{"compound": "monolayer PtS2 on a polar monolayer of CuGaP2Se6", "system": "√3×√3 on 1×1 cells, rotated by 30°, the polar layer strained to fit, the polar layer's dipole towards PtS2, which lies on its side with the Cu", "method": "HSE06 on r2SCAN+rVV10 geometries", "remark": "not checked against measurements; the polarity is only the starting one, as the polar layer doesn't keep both", "valence band top relative to E_vac on the upper side, at the folded-zone K point of the supercell [eV]": -5.758, "contribution of layer 1 from the bottom to the valence band maximum [%]": 99, "contribution of layer 2 from the bottom to the valence band maximum [%]": 1, "conduction band minimum relative to the vacuum above (at 0.72 of the way from Γ to K in the supercell's folded zone) [eV]": -4.358, "CBM weight on layer 1 from the bottom [%]": 4, "CBM weight on layer 2 from the bottom [%]": 96}
{"compound": "cubic diamond (carbon)", "system": "Mg_C–O_C complex, charge +2, spin 1, about C3v symmetry, nucleus: O with 3 C at 1.58 Å and 1 Mg at 1.77 Å, part of the defect, 3.03 Å from the atom with the most spin", "method": "HSE06 hybrid DFT", "¹⁷O A-tensor eigenvalue of smallest magnitude [MHz]": 9.95, "intermediate-magnitude principal value of the ¹⁷O hyperfine tensor [MHz]": 9.95, "¹⁷O A-tensor eigenvalue of largest magnitude [MHz]": 10.3, "core correction A_1c to the ¹⁷O Fermi-contact hyperfine coupling [MHz]": 0.55}
{"compound": "CH2N(CH2)CH2 on η2-CuAl(001), Al/Cu termination, axes chosen so that b < c < a", "method": "rev-vdW-DF2", "q_Bader(ads) [e]": -1.32, "adsorption-induced work function change at a coverage of one adsorbate per 1.23 nm² [eV]": -0.33, "maximum harmonic vibrational wavenumber of the adsorbate [cm^-1]": 3036}
{"compound": "N on O's site near the interface of amorphous SiO2 on amorphous InGaZnO4", "system": "6.5 Å into the amorphous InGaZnO4 from interface 1", "method": "TASK", "remark": "one site in one model; the glass itself may hold the carrier; includes a wider rearrangement of the stack; a lower state of another sort isn't counted; an unsure charge correction; the same calculation in HSE06 missed its lab check", "+5/+4 trap level above the valence band edge of amorphous InGaZnO4 [eV]": 0.99}